Simulation summary

Within PBEsol, Ba3Sc2O6 (space group I4/mmm, no. 139) is found to have a computed band gap of 2.08 eV.